1. low-density a-InGaZnO₄ (ρ = 4.75 g/cm³), Zn atom (bonded to 4 O; 3.76 Å from the defect) at interstitial H (charge +1; as a hydroxyl; nearest metals Ga at 2.2 Å, Zn at 2.3 Å, Zn at 2.4 Å, In at 3.1 Å and Ga at 3.1 Å): DFT (r2SCAN) (remark: not checked against measurements; a learned potential made the glass; includes a lasting rearrangement of the glass; without the cell's charged background, about 0.2 eV higher per unit of positive charge; with the core hole its sign may differ) initial-state ΔBE(Zn 1s) vs. the Zn mean in the defect-free film 0.22 eV, initial-state Zn 1s core-level binding energy shift relative to the same atom in the defect-free structure 0.00 eV